AM05 predicts that orthorhombic Pb2CdSnS4 in Cmmm, #65 (remark: doubtful: it includes the strain energy of another functional's geometry) has an energy of formation of -0.42 eV per atom.
PBEsol gives monoclinic Sn3Si7 in Cm, #8 an energy of formation of 0.11 eV per atom.
PET-MAD-S 1.6 (machine-learned potential) predicts that hexagonal In4SnC2Te in P-6m2, #187 has an energy of formation of 0.61 eV per atom.
PET-OMAD-S (machine-learned potential) gives cubic KIn6 in Pm-3m, #221 an energy of formation of 0.23 eV per atom.
r2SCAN gives tetragonal Mg2ZrTiIr2Zn2 in P-4m2, #115 an energy of formation of -0.52 eV per atom.
PBEsol gives TlSe-type InGaTe2 in I4/mcm, #140 an energy of formation of -0.27 eV per atom.
RPA@r2SCAN gives CaCu2O3 in Cmmm an energy of formation of -1.49 eV per atom.
optB88-vdW gives TiPt2Se3Te3 in P3m1 an energy of formation of -0.47 eV per atom.
r2SCAN gives Ti3Pt3Si2Ge in P-6 an energy of formation of -0.97 eV per atom.
LDA gives HfPoSe4 in P2/m (remark: doubtful: it includes the strain energy of another functional's geometry) an energy of formation of -0.70 eV per atom.
HSE06 gives CsYMnCl6 in P-31m an energy of formation of -2.08 eV per atom.
r2SCAN gives triclinic Li2C2N2SeS in P1, #1 (P1-ordered, unlike-pair fraction 67%) (remark: doubtful: the cell isn't fully relaxed) an energy of formation of -0.39 eV per atom.